{"formula": "W2S3Se", "sg": "R3m", "case": "-1.2% biaxial strain in the (0001) plane", "xc": "PET-MAD-S 1.6+D3(BJ) (machine-learned potential)", "volume per atom [Å³ per atom]": 18.2}
{"formula": "C4MnNS5", "sg": "C2/c", "xc": "rVV10", "volume per atom [Å³ per atom]": 22.1}
{"formula": "TaIr2Co", "sg": "Ama2", "xc": "r²SCAN", "volume per atom [Å³ per atom]": 13.9}
{"formula": "VS3", "sg": "P-1", "xc": "rVV10", "volume per atom [Å³ per atom]": 18.4}